First-principles data

Q: What does ωB97M-V//ωB97X-D3(BJ) give for the gas-phase dissociation Ti(NEtMe)3⁺ (rearranged) → Ti(NEtMe)2⁺ (rearranged) + NEtMe (remark: not checked against measurements)?
A: The 0 K dissociation energy is 3.32 eV.

Task: estimate the ωB97M-V//ωB97X-D3(BJ) result for the gas-phase dissociation CH2NHMe⁻ → CH2=NH + CH3⁻ (parent molecule: methylaminomethyl radical) (remark: not checked against measurements; more diffuse functions might bind the anion more; the ion is at best metastable).
Answer: 0 K dissociation energy 0.32 eV

Task: estimate the ωB97M-V//ωB97X-D3(BJ) result for TiCl(OH)3⁺ → Cl⁺ + Ti(OH)3 in the gas phase (remark: not checked against measurements).
Answer: 0 K dissociation energy 6.55 eV

Task: estimate the ωB97M-V//ωB97X-D3(BJ) result for the breakup of the free negative ion GeClBr2⁻ into GeClBr and Br⁻ fragments (remark: not checked against measurements).
Answer: 0 K dissociation energy 1.96 eV

Q: What does ωB97M-V//ωB97X-D3(BJ) give for the breakup of the free negative ion TeHCl⁻ into TeH and Cl⁻ fragments (remark: not checked against measurements)?
A: The 0 K dissociation energy is 0.58 eV.

Task: estimate the ωB97M-V//ωB97X-D3(BJ) result for loss of CO⁺ from gaseous Ru(CO)4(OH2)⁺ to leave neutral Ru(CO)3(OH2) (remark: not checked against measurements).
Answer: 0 K dissociation energy 8.50 eV

Task: estimate the ωB97M-V//ωB97X-D3(BJ) result for the gas-phase dissociation WCp2⁺ → WCp⁺ + Cp (remark: not checked against measurements; a ground state's spin is unsure).
Answer: 0 K dissociation energy 6.52 eV

Task: estimate the ωB97M-V//ωB97X-D3(BJ) result for cleavage of free Ir(CO)(NH3)⁺ into Ir(NH3) and CO with the charge remaining on Ir(NH3) (remark: not checked against measurements; unsure, as CCSD(T) disagrees).
Answer: 0 K dissociation energy 2.63 eV